compound & space group & method & result \\
\hline
MoAl & P4/nmm & r2SCAN meta-GGA & stiffness matrix element C$_{11}$ 313 GPa; stiffness matrix element C$_{12}$ 91.8 GPa; stiffness matrix element C$_{13}$ 131 GPa; stiffness matrix element C$_{33}$ 273 GPa; stiffness matrix element C$_{44}$ 136 GPa; stiffness matrix element C$_{66}$ 118 GPa \\
NaCu2O2 & Pnma & r2SCAN meta-GGA & stiffness matrix element C$_{11}$ 143 GPa; stiffness matrix element C$_{12}$ 55.1 GPa; stiffness matrix element C$_{13}$ 47.4 GPa; stiffness matrix element C$_{22}$ 216 GPa; stiffness matrix element C$_{23}$ 36.0 GPa; stiffness matrix element C$_{33}$ 81.2 GPa \\
SrCaPdSi$_3$ & Fmmm & r2SCAN meta-GGA & stiffness matrix element C$_{11}$ 176 GPa; stiffness matrix element C$_{12}$ 32.4 GPa; stiffness matrix element C$_{13}$ 58.2 GPa; stiffness matrix element C$_{22}$ 97.1 GPa; stiffness matrix element C$_{23}$ 30.6 GPa; stiffness matrix element C$_{33}$ 172 GPa \\
C$_{14}$H$_{26}$CoO$_6$ & P$\bar{1}$ & r2SCAN+rVV10 & stiffness matrix element C$_{24}$ -1.9 GPa; stiffness matrix element C$_{25}$ -1.4 GPa; stiffness matrix element C$_{26}$ 1.5 GPa; stiffness matrix element C$_{34}$ 0.2 GPa; stiffness matrix element C$_{35}$ 2.7 GPa; stiffness matrix element C$_{36}$ -1.9 GPa \\
NaH$_3$Se$_2$O$_6$ & P2$_1$/c & r2SCAN meta-GGA & stiffness matrix element C$_{46}$ -1.1 GPa \\
Ag$_2$PdP$_2$O$_7$ & C2/c & r2SCAN meta-GGA & stiffness matrix element C$_{44}$ 23.9 GPa; stiffness matrix element C$_{55}$ 6.3 GPa; stiffness matrix element C$_{66}$ 21.8 GPa; stiffness matrix element C$_{15}$ 18.8 GPa; stiffness matrix element C$_{25}$ 2.6 GPa; stiffness matrix element C$_{35}$ 15.0 GPa \\
CuCoGeS$_4$ & Imma & r2SCAN meta-GGA & stiffness matrix element C$_{44}$ 76.4 GPa; stiffness matrix element C$_{55}$ 78.5 GPa; stiffness matrix element C$_{66}$ 44.9 GPa \\
ordered Ba$_{0.75}$Sr$_{0.25}$S & P4/mmm & r2SCAN+rVV10 & stiffness matrix element C$_{11}$ 83.1 GPa; stiffness matrix element C$_{12}$ 43.4 GPa; stiffness matrix element C$_{13}$ 17.3 GPa; stiffness matrix element C$_{33}$ 110 GPa; stiffness matrix element C$_{44}$ 20.0 GPa; stiffness matrix element C$_{66}$ 45.9 GPa \\
TaVCo & Amm2 & r2SCAN meta-GGA & stiffness matrix element C$_{44}$ 74.2 GPa; stiffness matrix element C$_{55}$ 77.1 GPa; stiffness matrix element C$_{66}$ 85.3 GPa \\
La4AsSe2S & P2/m & r2SCAN+rVV10 & stiffness matrix element C$_{46}$ 27.5 GPa \\
Ti$_2$Ni$_2$Cu$_3$ & C2/m & r2SCAN meta-GGA & stiffness matrix element C$_{44}$ 106 GPa; stiffness matrix element C$_{55}$ 64.8 GPa; stiffness matrix element C$_{66}$ 108 GPa; stiffness matrix element C$_{15}$ -18.4 GPa; stiffness matrix element C$_{25}$ 8.9 GPa; stiffness matrix element C$_{35}$ 1.5 GPa \\
ordered Sn$_{0.5}$Ge$_{0.5}$Se & P2$_1$/m & r2SCAN+rVV10 & stiffness matrix element C$_{44}$ 17.9 GPa; stiffness matrix element C$_{55}$ 18.3 GPa; stiffness matrix element C$_{66}$ 37.5 GPa; stiffness matrix element C$_{15}$ -1.1 GPa; stiffness matrix element C$_{25}$ 1.3 GPa; stiffness matrix element C$_{35}$ 2.3 GPa \\
SrAgGa$_2$Al & I$\bar{4}$m2 & r2SCAN meta-GGA & stiffness matrix element C$_{11}$ 119 GPa; stiffness matrix element C$_{12}$ 19.9 GPa; stiffness matrix element C$_{13}$ 45.6 GPa; stiffness matrix element C$_{33}$ 117 GPa; stiffness matrix element C$_{44}$ 42.6 GPa; stiffness matrix element C$_{66}$ 30.6 GPa \\
LiNO3 & #167 & r2SCAN meta-GGA & stiffness matrix element C$_{11}$ 111 GPa; stiffness matrix element C$_{12}$ 30.5 GPa; stiffness matrix element C$_{13}$ 17.2 GPa; stiffness matrix element C$_{33}$ 76.2 GPa; stiffness matrix element C$_{44}$ 22.6 GPa; stiffness matrix element C$_{14}$ 4.5 GPa \\
Ba$_3$Au$_2$As$_4$ & C2/m & r2SCAN+rVV10 & stiffness matrix element C$_{11}$ 84.2 GPa; stiffness matrix element C$_{12}$ 32.9 GPa; stiffness matrix element C$_{13}$ 27.7 GPa; stiffness matrix element C$_{22}$ 139 GPa; stiffness matrix element C$_{23}$ 28.9 GPa; stiffness matrix element C$_{33}$ 85.4 GPa \\
L12 ErAl$_3$ & - & r2SCAN meta-GGA & stiffness matrix element C$_{11}$ 182 GPa; stiffness matrix element C$_{12}$ 38.3 GPa; stiffness matrix element C$_{44}$ 73.7 GPa \\
HfTi$_2$N$_2$ & Immm & r2SCAN meta-GGA & stiffness matrix element C$_{44}$ 109 GPa; stiffness matrix element C$_{55}$ 171 GPa; stiffness matrix element C$_{66}$ 130 GPa \\
NaCuPO$_4$ & P2$_1$2$_1$2$_1$ & r2SCAN meta-GGA & stiffness matrix element C$_{44}$ 36.1 GPa; stiffness matrix element C$_{55}$ 41.1 GPa; stiffness matrix element C$_{66}$ 40.3 GPa \\
Mg2PdAu6 & C2/m & r2SCAN meta-GGA & stiffness matrix element C$_{44}$ 52.7 GPa; stiffness matrix element C$_{55}$ 32.9 GPa; stiffness matrix element C$_{66}$ 46.3 GPa; stiffness matrix element C$_{15}$ -2.0 GPa; stiffness matrix element C$_{25}$ 6.1 GPa; stiffness matrix element C$_{35}$ 1.1 GPa \\
Ca3Ga2Al4 & C2/m & r2SCAN meta-GGA & stiffness matrix element C$_{44}$ 44.8 GPa; stiffness matrix element C$_{55}$ 29.5 GPa; stiffness matrix element C$_{66}$ 47.8 GPa; stiffness matrix element C$_{15}$ -7.0 GPa; stiffness matrix element C$_{25}$ -4.7 GPa; stiffness matrix element C$_{35}$ -20.9 GPa \\
BaRuTeO$_6$ & P312 & r2SCAN meta-GGA & stiffness matrix element C$_{11}$ 207 GPa; stiffness matrix element C$_{12}$ 112 GPa; stiffness matrix element C$_{13}$ 53.0 GPa; stiffness matrix element C$_{33}$ 108 GPa; stiffness matrix element C$_{44}$ 33.7 GPa; stiffness matrix element C$_{15}$ -15.2 GPa \\
HfGeTe$_4$ & Cmc2$_1$ & r2SCAN+rVV10 & stiffness matrix element C$_{44}$ 19.9 GPa; stiffness matrix element C$_{55}$ 23.7 GPa; stiffness matrix element C$_{66}$ 15.3 GPa \\
SrIn$_3$Al & I4mm & r2SCAN meta-GGA & stiffness matrix element C$_{11}$ 60.6 GPa; stiffness matrix element C$_{12}$ 44.7 GPa; stiffness matrix element C$_{13}$ 25.8 GPa; stiffness matrix element C$_{33}$ 98.6 GPa; stiffness matrix element C$_{44}$ 18.9 GPa; stiffness matrix element C$_{66}$ 19.1 GPa \\
CaLa$_6$Mg & C2/m & r2SCAN meta-GGA & stiffness matrix element C$_{46}$ -1.2 GPa \\
Mg$_2$PdF$_8$ & C2/m & r2SCAN meta-GGA & stiffness matrix element C$_{44}$ 31.7 GPa; stiffness matrix element C$_{55}$ 18.9 GPa; stiffness matrix element C$_{66}$ 23.2 GPa; stiffness matrix element C$_{15}$ 12.2 GPa; stiffness matrix element C$_{25}$ -6.0 GPa; stiffness matrix element C$_{35}$ -3.0 GPa \\
Sr$_4$MnF$_{10}$ & I4/m & r2SCAN+U & stiffness matrix element C$_{11}$ 134 GPa; stiffness matrix element C$_{12}$ 55.6 GPa; stiffness matrix element C$_{13}$ 51.3 GPa; stiffness matrix element C$_{33}$ 141 GPa; stiffness matrix element C$_{44}$ 19.2 GPa; stiffness matrix element C$_{66}$ 31.9 GPa \\
Hf$_3$V$_2$Ga$_6$ & Pmmn & r2SCAN meta-GGA & stiffness matrix element C$_{44}$ 71.7 GPa; stiffness matrix element C$_{55}$ 90.2 GPa; stiffness matrix element C$_{66}$ 88.6 GPa \\
Y$_6$P$_5$S & C2/m & r2SCAN meta-GGA & stiffness matrix element C$_{44}$ 78.8 GPa; stiffness matrix element C$_{55}$ 78.6 GPa; stiffness matrix element C$_{66}$ 65.4 GPa; stiffness matrix element C$_{15}$ -18.5 GPa; stiffness matrix element C$_{25}$ 18.7 GPa; stiffness matrix element C$_{35}$ 0.1 GPa \\
C8H7N3O4 & P-1 & r2SCAN+rVV10 & stiffness matrix element C$_{44}$ 15.3 GPa; stiffness matrix element C$_{55}$ 15.2 GPa; stiffness matrix element C$_{66}$ 14.4 GPa; stiffness matrix element C$_{14}$ -5.5 GPa; stiffness matrix element C$_{15}$ -1.9 GPa; stiffness matrix element C$_{16}$ -8.1 GPa \\
CaLaCuFeO$_6$ & Pc & r2SCAN+U & stiffness matrix element C$_{44}$ 78.6 GPa; stiffness matrix element C$_{55}$ 83.4 GPa; stiffness matrix element C$_{66}$ 51.2 GPa; stiffness matrix element C$_{15}$ -1.0 GPa; stiffness matrix element C$_{25}$ 5.0 GPa; stiffness matrix element C$_{35}$ -7.7 GPa \\
Ca$_2$Ni$_3$Ir & R$\bar{3}$m & r2SCAN meta-GGA & stiffness matrix element C$_{11}$ 188 GPa; stiffness matrix element C$_{12}$ 76.4 GPa; stiffness matrix element C$_{13}$ 87.7 GPa; stiffness matrix element C$_{33}$ 222 GPa; stiffness matrix element C$_{44}$ 56.5 GPa; stiffness matrix element C$_{14}$ 11.3 GPa \\
Ba$_2$Co(AsO$_4$)$_2$ & P$\bar{1}$ & r2SCAN+U & stiffness matrix element C$_{24}$ 7.0 GPa; stiffness matrix element C$_{25}$ 0.1 GPa; stiffness matrix element C$_{26}$ -6.4 GPa; stiffness matrix element C$_{34}$ 15.9 GPa; stiffness matrix element C$_{35}$ -3.4 GPa; stiffness matrix element C$_{36}$ -2.6 GPa \\